{"formula": "a-HfO2 with an OH site density of 6.7 sites/nm²", "case": "reaction CHO2* + H2O → HCOOH + OH* at a full inhibitor layer of HCOOH (bound by HCOOH + OH* → CHO2* + H2O; 6.7 per nm²), lateral cell area 1.19 nm², under 10 Pa of gas", "xc": "transition-state theory on HSE06-D3(BJ)//r²SCAN+rVV10", "remark": "r2SCAN+rVV10 missed its lab check on layers' densities and losses; one patch of a glass that a learned potential made; with estimated vibrations", "−kB d ln k_des/d(1/T) of the gaseous product at 250 °C [eV]": 0.58, "250 °C desorption rate constant of the gaseous product, as log10(k/s⁻¹)": 13.0}